First-principles data

InGaZnO4 quenched into the amorphous state at 3 K ps⁻¹, O atom (bonded to 1 In, 2 Ga and 1 Zn; 3.79 Å from the defect) at an O vacancy holding one H (charge +1; as H on metal; the missing O was bonded to 3 Ga; nearest metals Ga at 1.6 Å, Ga at 2.1 Å, Ga at 2.7 Å, Ga at 2.8 Å and In at 3.3 Å) by DFT-r2SCAN (remark: such values missed their lab check; a learned potential made the glass; includes a lasting rearrangement of the glass) -> ¹⁷O QCC (C_Q) -2.83 MHz, electric field gradient asymmetry parameter 0.58
F-covered amorphous SiO2 (4.1 F atoms/nm²), reaction Si* + F* + HNMe2(g) → Si(NMe2)* + HF(g) at a top Si atom (originally bonded to 3 O and 1 F), 1.45 nm² cell by RPBE//r2SCAN+rVV10 (remark: not checked against measurements; a state may be metastable; one patch of a glass that a learned potential made) -> reaction energy of the ligand's uptake 0.91 eV